| Crystal | Symmetry | Theory | Remark | Energy of formation [eV per atom] |
|---|---|---|---|---|
| Lu6Cr6Mn17 | Fm-3m | PBE | - | 0.01 |
| cesium hexachlorostannate(IV) | I4/mmm | PBE | - | -1.56 |
| In2AlAsSb2 | P3m1 | r2SCAN+D3(BJ) | - | -0.27 |
| ordered Sn0.5Ge0.5Se0.75Te0.25 | P4/mmm | SevenNet-0 (machine-learned potential) | - | -0.27 |
| ZrTiN2 | R-3m | LDA | doubtful: it includes the strain energy of another functional's geometry | -2.14 |
| WAsI | P-6m2 | r2SCAN | doubtful: it includes the strain energy of another functional's geometry | 0.47 |
| SnGeSe2 | P4/mmm | rSCAN | - | -0.23 |
| SnSiMoO6 | R3 | rev-vdW-DF2 | - | -2.02 |
| Zn3Ge3P4F4 | Imm2 | PBE | - | -0.72 |
| ordered In0.75Ga0.25As0.5Sb0.5 | R3m | vdW-DF-cx | - | -0.13 |
| Mg5Hg2O7 | R-3m | optB88-vdW | doubtful: it includes the strain energy of another functional's geometry | -2.30 |
| ordered InP0.5As0.5 | R3m | MACE-MPA-0 (machine-learned potential) | - | -0.23 |
| YBiGa2O6 | R3 | PW91 | doubtful: it includes the strain energy of another functional's geometry | -2.07 |
| GeHf2O6 | C222 | optB88-vdW | doubtful: it includes the strain energy of another functional's geometry | -2.87 |
| CuGaBr4 | P2/m | PBE+D3(BJ) | - | -0.75 |
| MnFePdNi5 | P4/mmm | PBEsol | - | -0.07 |